{"formula": "Zn4STe3", "sg": "I-42m", "xc": "PET-MAD-S 1.6 (machine-learned potential)", "E_form [eV/atom]": -0.67}
{"formula": "HfO2", "sg": "P4/nbm", "experiment": "HfO2 (phase not stated): formation enthalpy = -271.1 kcal/mol (298 K)", "xc": "PBEsol", "E_form [eV/atom]": -3.51}
{"formula": "Hf4CN2", "sg": "P1", "xc": "HSE06", "remark": "doubtful: it includes the strain energy of another functional's geometry", "E_form [eV/atom]": -1.33}
{"formula": "CaIr2Sn2", "sg": "P4/nmm", "xc": "PBEsol", "E_form [eV/atom]": -0.43}
{"formula": "Bi2Fe4O9", "sg": "Pbam", "xc": "PBEsol", "remark": "not the ground state; doubtful", "E_form [eV/atom]": -1.22}
{"formula": "Y2Rh4AlGe3", "sg": "P-4m2", "xc": "PET-OMAD-S (machine-learned potential)", "E_form [eV/atom]": -0.93}
{"formula": "Ba4Ca8AlPb3", "sg": "Cm", "xc": "HSE06", "remark": "doubtful: it includes the strain energy of another functional's geometry", "E_form [eV/atom]": -0.39}
{"formula": "Ir8Cu2Al5Ga", "sg": "Amm2", "xc": "HSE06", "E_form [eV/atom]": -0.80}
{"formula": "La3Sc3As2S", "sg": "Cm", "xc": "BEEF-vdW", "E_form [eV/atom]": -1.05}
{"formula": "Co5GaC2", "sg": "Immm", "xc": "HSE06", "remark": "not the ground state; doubtful", "E_form [eV/atom]": 0.17}
{"formula": "Ti6CO2", "sg": "Pnnm", "xc": "MACE-MPA-0 (machine-learned potential)", "E_form [eV/atom]": -1.50}
{"formula": "Al5GaN5P", "sg": "R3", "xc": "PBEsol+D3", "remark": "doubtful: it includes the strain energy of another functional's geometry", "E_form [eV/atom]": -1.23}
{"formula": "AlB2-type ScB2", "sg": "P6/mmm", "experiment": "formation enthalpy = -307 kJ/mol (AlB2 type, solution calorimetry)", "xc": "PBEsol", "E_form [eV/atom]": -0.89}
{"formula": "ScPt4Al3", "sg": "R-3m", "xc": "HSE06", "remark": "doubtful: it includes the strain energy of another functional's geometry", "E_form [eV/atom]": -1.23}
{"formula": "Ti3TaIn2", "sg": "P-3m1", "xc": "r2SCAN", "E_form [eV/atom]": -0.19}
{"formula": "AgSbS", "sg": "Pnma", "xc": "PET-MAD-S 1.6 (machine-learned potential)", "E_form [eV/atom]": -0.14}